Calculated properties

## AgTe3 in Im-3m, cubic
r2SCAN+rVV10 results
theoretical density: 7.27 g/cm3
ΔE vs. competing phases: 11 meV per atom
cohesive energy: 2.69 eV atom⁻¹
DOS(E_F): 0.61 per eV per atom

## MoP2 (molybdenum diphosphide) in P6_3/mmc, hexagonal
DFT (r2SCAN) results
theoretical density: 5.31 g/cm3
cohesive energy: 4.66 eV atom⁻¹

## AlHfF7 in Cmme, orthorhombic
DFT (r2SCAN) results
theoretical density: 5.54 g/cm3
ΔE vs. competing phases: 38 meV per atom
cohesive energy: 5.74 eV atom⁻¹

## Al(N3)Cl2 in P-1, triclinic
r2SCAN+rVV10 results
theoretical density: 2.38 g/cm3
ΔE vs. competing phases: 294 meV per atom
cohesive energy: 4.20 eV atom⁻¹

## TiWTc2 in I4/mmm, tetragonal
DFT (r2SCAN) results
theoretical density: 11.90 g/cm3
ΔE vs. competing phases: 9 meV per atom
cohesive energy: 6.74 eV atom⁻¹
DOS(E_F): 0.24 per eV per atom

## Cr4AlB4 in Immm, orthorhombic
DFT (r2SCAN) results
theoretical density: 5.83 g/cm3
ΔE vs. competing phases: -9 meV per atom
cohesive energy: 5.12 eV atom⁻¹
DOS(E_F): 0.33 per eV per atom

## LaBe in P6_3/mmc, hexagonal
DFT (r2SCAN) results
theoretical density: 5.43 g/cm3
ΔE vs. competing phases: 86 meV per atom
cohesive energy: 3.86 eV atom⁻¹
DOS(E_F): 0.42 per eV per atom

## Y2Se2S in Immm, orthorhombic
r2SCAN+rVV10 results
theoretical density: 4.45 g/cm3
ΔE vs. competing phases: 37 meV per atom
cohesive energy: 5.67 eV atom⁻¹

## Cs2TlInF6 in Fm-3m, cubic
DFT (r2SCAN) results
theoretical density: 5.49 g/cm3
ΔE vs. competing phases: -19 meV per atom
cohesive energy: 3.88 eV atom⁻¹

## LaCoGe2Si in I4mm
DFT (r2SCAN) results
theoretical density: 6.86 g/cm3
ΔE vs. competing phases: 78 meV per atom
cohesive energy: 4.79 eV atom⁻¹
DOS(E_F): 0.36 per eV per atom

## LuAlF6 in Fm-3m, cubic
DFT (r2SCAN) results
theoretical density: 4.32 g/cm3
cohesive energy: 5.75 eV atom⁻¹

## Pb7O4(BO3)Br3 in C2/c, monoclinic
DFT (r2SCAN) results
theoretical density: 7.67 g/cm3
ΔE vs. competing phases: 1 meV per atom
cohesive energy: 4.23 eV atom⁻¹